We ran r²SCAN on monoclinic Ba2LiN4Re (space group P21/m) and found that its stiffness coefficient c44 is 38.8 GPa, its stiffness coefficient c55 is 24.1 GPa, its stiffness coefficient c66 is 25.4 GPa, its stiffness coefficient c15 is 4.1 GPa, its stiffness coefficient c25 is 4.7 GPa and its stiffness coefficient c35 is 16.0 GPa.
When La2Rh2Pd4B (space group P4/mmm) is calculated with r²SCAN, the atomic volume is 17 Å^3/atom.